We ran rev-vdW-DF2 on the band of the Si-N stretch of NH2 bonded to Si (3 modes per cell) at the reacting site before the step N-H* + Si(nPr)Cl3 → N-Si(nPr)Cl2* + HCl on (0001) face of beta-Si$_3$N$_4$ carrying 6.0 NH$_2$ sites and 6.0 NH sites per nm² (1.5 nm² cell) (remark: such values missed their lab check in r2SCAN+rVV10) and found that its intensity-weighted mean harmonic frequency is 807 cm^-1.

We ran rev-vdW-DF2 on subsurface interstitial F under the Si-terminated hexagonal MoSi2(10-11) surface (1.4 F atoms/nm², most stable site 2.15 to 4.3 Å deep) (remark: metastable, as a structure with a displaced host atom lies lower) and found that its Δr$_{max}$ (host atoms) is 0.79 Å and its host-lattice distortion energy E$_{dist}$ is 2.19 eV.